Computed values

Q: What does r2SCAN give for alpha-TeO2 (space group P4_12_12, no. 92)?
A: The average phonon frequency of the Te atoms is 177 cm⁻¹ and the average phonon frequency of the O atoms is 393 cm⁻¹.

Q: What does r2SCAN+SOC give for holes in BaZn2Si2O7 (space group Cmcm)?
A: The thermopower at 600 K for a doping level of 1e+18 cm⁻³ is 720 μV/K, the thermopower at 600 K for a doping level of 1e+19 cm⁻³ is 522 μV/K, the thermopower at 600 K for a doping level of 1e+20 cm⁻³ is 325 μV/K and the thermopower at 600 K for a doping level of 1e+21 cm⁻³ is 137 μV/K.